When a top Sn atom (originally bonded to 5 O and 1 F) carrying 1 SCH3 (the surface has 1 F fewer) on fluorinated rutile SnO2(110), with 9.3 F per nm² (1.29 nm² cell) is calculated with r2SCAN+rVV10 (remark: a structure isn't fully relaxed; its electronic state is in doubt; sensitive to the slab's thickness), the QTAIM charge of the Sn atom is 2.36 e, the summed ligand Bader charge is -0.15 e, the outward displacement Δz of the tin atom is 0.10 angstrom, the shortest tin–surface bond length is 2.11 angstrom and the number of bonds still linking the Sn atom to the surface is 5.